DFT results

r²SCAN+rVV10 run on Bi₃PoCl₇ (P3m1, trigonal) finished: average electron effective mass = 0.53 m_0
DFT (r2SCAN) run on Sc3Sn (I4/mmm) finished: N(E_F) including spin-orbit coupling = 0.95 per eV per atom
DFT (r2SCAN) run on SrIrGe3 (I4mm) finished: number of electrons in occupied 5d states per Ir atom = 8.2, band center ε_5d − E_F of occupied Ir states = -3.05 eV, number of electrons in occupied 4s states per Ge atom = 1.5, band center ε_4s − E_F of occupied Ge states = -8.45 eV, number of electrons in occupied 4p states per Ge atom = 2.8, band center ε_4p − E_F of occupied Ge states = -3.30 eV
DFT (r2SCAN) run on MgPd₉Cu₂ (P4/mmm, tetragonal) finished: volume-normalized absorption cross section of a small nanosphere in water (400–700 nm) = 17 μm²/μm³, volume-normalized absorption cross section of a small nanosphere in water (700–1350 nm) = 3.8 μm²/μm³
DFT (r2SCAN) run on Pd₈AuBi₂ (Imm2, orthorhombic) finished: number of electrons in occupied 6p states per Bi atom = 3.0, band center ε_6p − E_F of occupied Bi states = -4.13 eV
DFT (r2SCAN) run on MgCuGa (P6̄2m, hexagonal) finished: electric field gradient V_zz at Mg = -0.33 ×10²¹ V/m², electric field gradient asymmetry η at the magnesium nucleus = 0.66, magnitude of the Mg quadrupole coupling constant = 1.58 MHz, highest-frequency Mg NQR line = 0.441 MHz, electric field gradient V_zz at Ga = 5.90 ×10²¹ V/m², electric field gradient asymmetry η at the gallium nucleus = 0.22
DFT (r2SCAN) run on Au₂ScO₄ (C2/c, monoclinic) finished: shear modulus of elasticity = 49.2 GPa, Young modulus = 134 GPa, Poisson ratio = 0.36, ρ_calc = 10.1 g/cm³, K = 163 GPa, universal anisotropic index = 1.2
DFT (r2SCAN) run on BaMg₂Au₄Al (R3̄m, rhombohedral) finished: formation energy from the elements = -0.59 eV atom⁻¹